Computed values

VSnPtS6 (Cm) by r²SCAN+D3(BJ) -> magnetic moment 0.11 μ_B/atom
double perovskite Ba2LuBiO6 by PBEsol+D3(BJ) -> ΔE relative to R-3 8.75 meV atom⁻¹
orthorhombic zirconium titanium sulfide ZrTi2S (Cmcm) by GGA-PBEsol -> atomic volume 15.9 Å³/atom
orthorhombic CaZrO3 (Pnma), +1.6% uniaxial strain along [010] by rigid-ion Morse (force field) -> strain energy 3.147 meV atom⁻¹, stress along the uniaxial loading direction (positive for tension) 4.803 GPa